First-principles data

At the LAK level, Al2NiRu (P4/mmm) shows a DOS near EF (about ±0.2 eV) of 0.331 states/eV per atom and a mean magnitude of the group velocity on the Fermi surface of 5.502 10⁵ m/s.
According to DFT-PBE, Zn4Mg3O7 (R3m) (under biaxial strain of +2% in the (11-20) plane, other dimensions fixed) has a direction-averaged hole mass mh (harmonic mean) of 0.728 mₑ, a total energy per atom referenced to zero strain of 8.089 meV atom⁻¹ and an average in-plane stress (tensile positive) of 5.301 GPa.
At the GFN1-xTB (tight binding) level, InGa3O6 (Cm) shows a volume of 11.9 Å^3/atom.
At the DFT-PBE level, a two-dimensional crystal of InS (+4.5% uniaxial strain along the shortest lattice vector) shows an ionization potential of 6.24 eV.